Calculated properties

According to HISS, H_i near the SiO₂/GaN(1-100) interface (3.5 Å inside a-SiO₂ from interface 2, coordinated by 1 O (q = +1) or 1 Si (q = -1)) (remark: one site in one model; its depth differs with its charge; the same calculation in HSE06 missed its lab check) has a (+1/-1) charge transition level above the VBM of GaN of 3.42 eV.